DFT results

Calculations on N$_{\mathrm{O}}$–Li$_{\mathrm{Mg}}$ in MgO (charge -1, spin 1/2, about C4v symmetry, nucleus: Mg with 5 O at 2.06 to 2.11 Å and 1 N at 2.14 Å, 2.14 Å from the atom with the most spin) with r²SCAN on HSE06 geometries (remark: the isotropic part lacks core polarization) yield an isotropic ²⁵Mg hyperfine coupling a of -9.98 MHz and an axial ²⁵Mg hyperfine coupling b (A∥ = a + 2b) of -2.44 MHz.